First-principles data

When an In atom (bonded to 5 O at 2.06 to 2.26 Å) (the lower in coupling of 2 such) in a-InGaZnO<sub>4</sub> (cooling rate 3 K/ps) (defect-free, quenched sample 1) is calculated with HSE06 on r²SCAN geometries (remark: such values missed their lab check, which had only other elements; a learned potential made the glass), the quadrupole coupling C_Q of ¹¹⁵In is 50 MHz.